the reaction Ru(CH3)Cp(CO)2* → Ru(CH3)Cp(CO)* + CO* on Ru(0001) precovered with 7.5 NH per nm² (1.59 nm² cell) was studied in rev-vdW-DF2 (remark: this method missed its lab check on clean surfaces' barriers; the layer has a lower arrangement that the search missed), where its activation energy (E_a) relative to the adsorbed reactant state equals 0.21 eV, its transition-state level on the energy profile, with the gas-phase reactant as zero equals -1.96 eV and its ΔΔE_TS (covered − clean, each vs. gas phase) equals 0.68 eV.
the surface reaction CCCH2O_ads → CCCHO_ads + H_ads on single-crystal Ir(100) was studied in r2SCAN+rVV10//rev-vdW-DF2 (remark: the same calculation in rev-vdW-DF2 missed its lab check), where its activation energy (E_a) relative to the adsorbed reactant state equals 0.89 eV.
the reaction MoCp(CO)2(NO)* → Mo(cyclo[CCHCHCHCH])(CO)2(NO)* + H* on Mo(110) precovered with 6.8 O per nm² (A = 1.75 nm²) was studied in optB88-vdW//rev-vdW-DF2 (remark: the same calculation in rev-vdW-DF2 missed its lab check on clean surfaces' barriers; an adsorbed state may be short-lived; the barrier may be too high, as the path starts above the reactants' lowest state), where its activation energy (E_a) relative to the adsorbed reactant state equals 1.82 eV.
AlH(CH3)2* dissociation to AlH(CH3)* + CH3* on Ni2Al3(10-11)-Al was studied in rev-vdW-DF2 (remark: this method missed its lab check), where its activation energy (E_a) relative to the adsorbed reactant state equals 0.18 eV and its transition-state level on the energy profile, with the gas-phase reactant as zero equals -1.64 eV.
Within RPBE//rev-vdW-DF2, cyclo[CH2CH2CH2CH2CH2CH2]* → cyclo[CH2CH2CH2CH2CH2CH]* + H* on Rh(100) (remark: the reactant is unbound in this method, so this means little) is found to have an activation energy (E_a) relative to the adsorbed reactant state of 0.71 eV.
Within rev-vdW-DF2, CH3C(C)C(C)CH3(ads) → CH3C(C)C(C)CH2(ads) + H(ads) on RuAl(110) with mixed Al/Ru termination (remark: this method missed its lab check) is found to have an activation energy (E_a) relative to the adsorbed reactant state of 0.97 eV.
Within r2SCAN+rVV10//rev-vdW-DF2, SiHBr2_ads → SiBr2_ads + H_ads on silicon-terminated Mo5Si3(110) (remark: the same calculation in rev-vdW-DF2 missed its lab check) is found to have an activation energy (E_a) relative to the adsorbed reactant state of 0.74 eV.
ZrI4* → ZrI3* + I* over the clean Al-terminated D023-ZrAl3(110) surface was studied in optB88-vdW//rev-vdW-DF2 (remark: the same calculation in rev-vdW-DF2 missed its lab check), where its activation energy (E_a) relative to the adsorbed reactant state equals 0.56 eV and its transition-state level on the energy profile, with the gas-phase reactant as zero equals -2.16 eV.